{"formula": "Se", "sg": "P3121", "case": "+3% biaxial strain in the (0001) plane", "measured": "unstrained Se (trigonal, P3121): static permittivity 8.5", "xc": "PBE+D3(BJ)", "remark": "doubtful", "static dielectric constant ε0": 19.6}
{"formula": "AlGaN2", "sg": "P3m1", "xc": "r2SCAN", "static dielectric constant ε0": 8.9}